rhombohedral B<sub>2</sub>CS [R3m, rhombohedral] by PET-MAD-S 1.6 (machine-learned potential) => lowest optical phonon at the zone centre (negative if imaginary) 283.2 cm⁻¹
Cu2InGaO4 [P-3m1] by r²SCAN => lowest optical phonon at the zone centre (negative if imaginary) 44.10 cm⁻¹
trigonal CdZnSSe [P3m1, trigonal], at 6 GPa by PBEsol => lowest optical phonon at the zone centre (negative if imaginary) 29.25 cm⁻¹
tetragonal lithium copper indium selenide (LiCuIn<sub>2</sub>Se<sub>4</sub>) [I-4, tetragonal] by PET-OMAD-S (machine-learned potential) => lowest optical phonon at the zone centre (negative if imaginary) 56.85 cm⁻¹
orthorhombic lead zirconium titanium oxide (Pb<sub>2</sub>ZrTiO<sub>6</sub>) [Pmm2, orthorhombic] by PBE => lowest optical phonon at the zone centre (negative if imaginary) 45.20 cm⁻¹
monoclinic PbSeO<sub>3</sub> [P2<sub>1</sub>/m, monoclinic], +1.6% biaxial strain in the (001) plane by rVV10 => lowest optical phonon at the zone centre (negative if imaginary) 48.61 cm⁻¹
trigonal cadmium chloride (CdCl<sub>2</sub>) [P-3m1, trigonal] by PBE+D3(BJ) => lowest optical phonon at the zone centre (negative if imaginary) 127.8 cm⁻¹, mean electronic relative permittivity 3.486, long-wavelength refractive index (mean over directions) 1.867; vs experiment: CdCl2 (R-3m): refractive index = 1.85 (at 589 nm, middle principal value)
trigonal copper aluminum telluride (CuAlTe<sub>2</sub>) [P3m1, trigonal], -3% biaxial strain in the (0001) plane by PBE => lowest optical phonon at the zone centre (negative if imaginary) 15.06 cm⁻¹
antiferrodistortive SrTiO<sub>3</sub>, -2% biaxial strain in the (001) plane by MACE-MPA-0+D3(BJ) (machine-learned potential) => lowest optical phonon at the zone centre (negative if imaginary) -134.8 cm⁻¹
orthorhombic SnGe<sub>2</sub>SiO<sub>8</sub> [Pmmm, orthorhombic], -1.5% biaxial strain in the (001) plane by PBE => lowest optical phonon at the zone centre (negative if imaginary) 78.30 cm⁻¹, mean electronic relative permittivity 4.210, long-wavelength refractive index (mean over directions) 2.052
δ-AuSn by PBE => lowest optical phonon at the zone centre (negative if imaginary) 48.30 cm⁻¹
hcp Mg [P63/mmc] by vdW-DF-cx => lowest optical phonon at the zone centre (negative if imaginary) 153.1 cm⁻¹
CuAu-I ordered GaInAs2 [P-4m2], -0.5% biaxial strain in the (001) plane by LDA => lowest optical phonon at the zone centre (negative if imaginary) 55.43 cm⁻¹
Cu7Ni [Fm-3m] by EAM (force field) => lowest optical phonon at the zone centre (negative if imaginary) 105.3 cm⁻¹
orthorhombic Re-Ag compound Re<sub>2</sub>Ag [Cmmm, orthorhombic] by PBE => lowest optical phonon at the zone centre (negative if imaginary) 51.73 cm⁻¹
hexagonal Mg<sub>2</sub>PBr [P-6m2, hexagonal] by MACE-MPA-0+D3(BJ) (machine-learned potential) => lowest optical phonon at the zone centre (negative if imaginary) 76.26 cm⁻¹
orthorhombic gallium aluminum arsenide (Ga<sub>2</sub>AlAs<sub>3</sub>) [Imm2, orthorhombic], on the lattice of Ga2AlP3 by PBE => lowest optical phonon at the zone centre (negative if imaginary) 65.51 cm⁻¹
Ge5Si [P3m1], +1% biaxial strain in the (0001) plane by Tersoff (force field) => lowest optical phonon at the zone centre (negative if imaginary) 92.09 cm⁻¹
BaPbSn2O6 [P4/mmm] by PBEsol => lowest optical phonon at the zone centre (negative if imaginary) -82.98 cm⁻¹
hexagonal WC [P-6m2], on the lattice of WN by PET-OMat-S (machine-learned potential) => lowest optical phonon at the zone centre (negative if imaginary) 557.9 cm⁻¹
trigonal MgZn<sub>3</sub>S<sub>2</sub>Se<sub>2</sub> [P3m1, trigonal], -1.5% uniaxial strain along [0001] by MACE-MPA-0 (machine-learned potential) => lowest optical phonon at the zone centre (negative if imaginary) 43.70 cm⁻¹
orthorhombic GeBi<sub>2</sub>Se<sub>2</sub>Te<sub>2</sub> [Imm2, orthorhombic] by PET-OMat-S (machine-learned potential) => lowest optical phonon at the zone centre (negative if imaginary) -89.48 cm⁻¹
1T-HfSe2 [P-3m1], -1.6% biaxial strain in the (0001) plane by PET-OMAD-S+D3(BJ) (machine-learned potential) => lowest optical phonon at the zone centre (negative if imaginary) 107.8 cm⁻¹
rhombohedral NaSbSeTe [R3m, rhombohedral] by PET-MAD-S 1.6 (machine-learned potential) => lowest optical phonon at the zone centre (negative if imaginary) 52.36 cm⁻¹
BaPbHf2O6 [P4/mmm] by SevenNet-0 (machine-learned potential) => lowest optical phonon at the zone centre (negative if imaginary) -85.83 cm⁻¹
tetragonal BaTiO<sub>3</sub>, +0.8% uniaxial strain along [001] by PBE => lowest optical phonon at the zone centre (negative if imaginary) -117.2 cm⁻¹, mean electronic relative permittivity 5.770, long-wavelength refractive index (mean over directions) 2.402, birefringence (extraordinary less ordinary index) -0.229; vs experiment: unstrained BaTiO3 (P4mm): electronic permittivity = 5.8 (from n squared), refractive index = 2.365 (at 546 nm); unstrained BaTiO3 (tetragonal, P4mm): size of the birefringence = 0.055 (single crystal, at 589 nm, 298 K)
orthorhombic NbWCN [Pmm2, orthorhombic], -1.5% biaxial strain in the (010) plane by r²SCAN => lowest optical phonon at the zone centre (negative if imaginary) 209.4 cm⁻¹
tantalum telluride (TaTe<sub>2</sub>), freestanding sheet by revPBE => lowest optical phonon at the zone centre (negative if imaginary) 103.5 cm⁻¹
rhombohedral In<sub>5</sub>P<sub>3</sub>As<sub>2</sub> [R3m, rhombohedral] by GFN1-xTB (tight binding) => lowest optical phonon at the zone centre (negative if imaginary) 23.85 cm⁻¹
GaB3N2As2 [Pmm2] by rVV10 => lowest optical phonon at the zone centre (negative if imaginary) -256.6 cm⁻¹
tetragonal Pb<sub>2</sub>SSe [P-4m2, tetragonal] by LDA => lowest optical phonon at the zone centre (negative if imaginary) -39.43 cm⁻¹
cubic hafnium ruthenium silicide (HfRuSi) [F-43m, cubic], on the lattice of HfCoSi by MACE-MPA-0 (machine-learned potential) => lowest optical phonon at the zone centre (negative if imaginary) 195.1 cm⁻¹